Formula, Space group, Theory, "Computed Eg (G0W0, no excitonic correction) [eV]"
orthorhombic MoO3, -, "G0W0 from r2SCAN, before the exciton", 3.68
cubic HgMg26Se27, Fm-3m, "G0W0 from r2SCAN, before the exciton", 2.71
tetragonal BeCdO2, I-42d, "G0W0 from r2SCAN, before the exciton", 3.43
ZrGeO4, I41/a, "G0W0 from r2SCAN, before the exciton", 6.30
chalcopyrite AlLiTe2, -, "G0W0 from r2SCAN, before the exciton", 3.74
tetragonal AlInBaTe4, P4/nbm, "G0W0 from r2SCAN, before the exciton", 2.16
HfGe2O6, C2/c, "G0W0 from r2SCAN, before the exciton", 6.95
tetragonal CaLi2SiO4, I-42m, "G0W0 from r2SCAN, before the exciton", 8.61